Simulation summary

Q: What does LDA give for SnCdO2 (Cm)?
A: The volume is 14.8 Å³/atom.

Task: estimate the PET-OMat-S (machine-learned potential) result for La2FeAl3 (R-3m).
Answer: volume 21.2 Å³/atom

Task: estimate the PBE+D3(BJ) result for Sn3S4Se2 (P-3m1).
Answer: volume 23.5 Å³/atom

Task: estimate the LDA result for Ti2SiGe (Pmmm) (+1% biaxial strain in the (001) plane).
Answer: volume 14.6 Å³/atom